{"compound": "an isolated pair of neutral Si and Cu atoms", "system": "lowest electronic state found, head-on collision, by centre-of-mass energy", "method": "scalar-relativistic ωB97M-V", "remark": "not checked against measurements", "minimum internuclear distance at a collision energy of 1 eV [Å]": 1.634, "minimum internuclear distance at a collision energy of 3 eV [Å]": 1.540, "minimum internuclear distance at a collision energy of 10 eV [Å]": 1.354, "minimum internuclear distance at a collision energy of 30 eV [Å]": 1.125, "minimum internuclear distance at a collision energy of 100 eV [Å]": 0.880, "minimum internuclear distance at a collision energy of 300 eV [Å]": 0.680}
{"compound": "gaseous GeH2FCl", "system": "name: chlorofluorogermane", "method": "ωB97M-V//ωB97X-D3(BJ)", "remark": "not checked against measurements", "first adiabatic ionization energy [eV]": 11.46, "adiabatic electron affinity EA_ad [eV]": 0.64, "anion VDE [eV]": 2.87}
{"compound": "the product complex of the gas-phase reaction Al(CH3CH(CH3)O)(CH3)2 + Si(OH)(OSiH3)3 → Al(CH3)2(OH) + Si(OSiH3)3(OCH(CH3)2)", "system": "singlet; second reactant: a molecular model of a lone silanol; surface modeled: silica", "method": "ωB97X-D3(BJ)", "relative entropy at 298 K and 1 bar (vs. separated reactants) [J/(mol K)]": -254.4, "Hirshfeld group charge Q of the atoms originating from the first reactant [e]": 0.10}
{"compound": "VSi2", "space_group": "P6222", "system": "(10-13) slab, outer planes as cut: Si2/V/Si2/Si at depths of 0.0/0.3/0.6/0.9 Å", "method": "r2SCAN+rVV10//rev-vdW-DF2", "remark": "not checked against measurements", "E_vac − EF [eV]": 4.53, "lab value": "VSi2 (P6222): work function 3.2 eV (298 K)"}